Calculated properties

Formula, Symmetry, Method, Result
monoclinic Rb2PaUSe4, P2/m, r2SCAN+rVV10, absolute value of the spin moment μS at the Pa site (SOC included) 1.20 μB; absolute value of the spin moment μS at the U site (SOC included) 2.52 μB
trigonal Hf2Rh3Sn, P-3m1, r2SCAN, ε′(633 nm) 6.6; imaginary relative permittivity (2nk) at 633 nm 14
tetragonal LaCoP, I4_1md, r2SCAN, normalized first moment of the occupied P 3p projected density of states about EF -3.68 eV
Cu4AuSb, F-43m, r2SCAN, λ at the reflectance dip 430 nm; reflectivity at the dip wavelength 56 %
monoclinic La3Au2Zn4, C2/m, r2SCAN, shear modulus 18.0 GPa; tensile modulus 49.6 GPa; Poisson ratio (ν) 0.38; crystallographic density Dx 8.57 g/cc; bulk modulus (K) 62.3 GPa; universal anisotropy index A^U 1.6
cubic Y4NiGa12, Im-3m, r2SCAN, mean Bader basin volume V_Bader of Y 15.3 Å3; mean Bader basin volume V_Bader of Ni 15.3 Å3; mean Bader basin volume V_Bader of Ga 19.4 Å3
orthorhombic KMn4(PO4)3, Pnma, r2SCAN+U, mean net atomic charge of K from Bader analysis 0.89 e; mean net atomic charge of Mn from Bader analysis 1.59 e; mean net atomic charge of P from Bader analysis 3.87 e; mean net atomic charge of O from Bader analysis -1.57 e
orthorhombic TaO2Br (tantalum dioxide bromide), Cmcm, r2SCAN+rVV10, electron effective mass parallel to the layers 0.34 m_0; electron DOS mass mde 1.3 m_0; NC (300 K) 3.8e+19 per cm³; energy separation to the next conduction band 0.26 eV; hole effective mass 2.0 m_0; mh* (∥ layers) 1.7 m_0